First-principles data

SbH3F8 [P21] was studied in r2SCAN+rVV10, where its field gradient Vzz (Sb) equals 18.6 ×10²¹ V/m², its field gradient's asymmetry (Sb) equals 0.17, its quadrupole coupling size (Sb) equals 244 MHz and its highest NQR line (Sb) equals 72.7 MHz.

Within r2SCAN meta-GGA, YTa3O9 [Pnma] is found to have a cohesive energy with spin-orbit coupling of 7.31 eV/atom.

Within r2SCAN+rVV10, Cr2ZrTe4 [C2/m] is found to have a formation energy of -0.65 eV/atom.

Within r2SCAN meta-GGA, Ca3RhZn3 [C2/m] is found to have a volume of 23.4 Å³/atom.

Within r2SCAN meta-GGA, FrLiPbO3 [P21/m] is found to have an electrons per atom (filled shells, Pb 6s) of 1.0, a band centre from the valence band top (filled shells, Pb 6s) of -6.46 eV, an electrons per atom (filled shells, Pb 6p) of 0.9, a band centre from the valence band top (filled shells, Pb 6p) of -2.69 eV, an electrons per atom (filled shells, O 2p) of 5.1 and a band centre from the valence band top (filled shells, O 2p) of -1.26 eV.

Within r2SCAN+U, La2ZnNiO6 [C2/m] is found to have an electrons per atom (filled shells, La 5d) of 1.1, a band centre from the valence band top (filled shells, La 5d) of -2.58 eV, an electrons per atom (filled shells, La 4f) of 0.2, a band centre from the valence band top (filled shells, La 4f) of -1.73 eV, an electrons per atom (filled shells, Zn 3d) of 9.9 and a band centre from the valence band top (filled shells, Zn 3d) of -4.93 eV.

HgZnBr4 [I41/a] was studied in r2SCAN+rVV10, where its energy above hull equals 21 meV/atom, its cohesive energy equals 2.15 eV/atom, its density equals 5.33 g/cm³ and its formation energy with spin-orbit coupling equals -0.754 eV/atom.

Within r2SCAN meta-GGA, SrMg6Sn2 [P4/mmm] is found to have a states at Fermi level with spin-orbit coupling of 0.30 per eV per atom.